Computed values

Crystal & Symmetry & Case & Method & Remark & Result \\
\hline
RuCuP & F-43m & on the lattice of RuPdP & r2SCAN & - & electron-phonon coupling parameter 0.513; mean free path of electrons at 300 K 4.973 nm \\
CaAl2Se4 & I422 & - & r2SCAN+D3(BJ)-ATM & - & wavenumber of the lowest-lying optical phonon at the Brillouin zone centre (negative if imaginary) 62.11 cm⁻¹; average electronic part of the relative permittivity 5.430; static refractive index n(0) averaged over directions 2.330; birefringence (n_e − n_o) 0.166 \\
Y2Zn6Ga & P-3m1 & - & PET-MAD-S 1.6 (machine-learned potential) & - & ΔE_f -0.40 eV per atom \\
Al2 Ir1 V1 & P4/mmm, #123 & - & HSE06 & - & volume per atom 13.8 Å³/atom \\
Al1 As2 Ga4 Sb3 & Cm, #8 & - & r2SCAN & - & effective mass of electrons 0.05 mₑ \\
Ba4LiZn & P4/mmm & - & PET-OMat-S (machine-learned potential) & - & compression modulus 10 GPa \\
Eu2FeH6 & Fm-3m & -0.5% biaxial strain in the (001) plane & r2SCAN & without LO-TO splitting & highest phonon wavenumber at q = 0 (without LO–TO splitting) 1621 cm⁻¹ \\
Ba1 Sn2 Te4 Tl2 & C2/m, #12 & - & HSE06 & - & ρ 6.426 g cm⁻³; average nearest-neighbor distance 3.079 Å; lattice parameter along the a axis 18.64 Å; lattice parameter b 4.479 Å; unit-cell edge length c 8.996 Å; interaxial angle β in the conventional cell 117.1 deg \\
Cd1 Ni2 Zr1 & P4/mmm, #123 & - & PBEsol & - & C13 97.05 GPa; C33 177.2 GPa; C44 50.27 GPa; unscreened plasma energy averaged over polarisation directions 4.800 eV; free-carrier plasma energy in the ab plane 4.817 eV; Drude ħω_p (c-axis component) 4.766 eV \\
Se4 Te1 Zn5 & I4̄m2, #119 & - & HSEsol & - & computed band gap E_g 2.02 eV \\
PbFCl-type BaFCl & - & +1.2% shear deformation between [001] and [110] & PET-MAD-S 1.6 (machine-learned potential) & - & wavenumber of the lowest-lying optical phonon at the Brillouin zone centre (negative if imaginary) 80.41 cm⁻¹ \\
Bi1 K1 S1 Se1 & Cm, #8 & - & SG4 & - & max. Γ phonon freq. (computed cell) 347.7 cm⁻¹ \\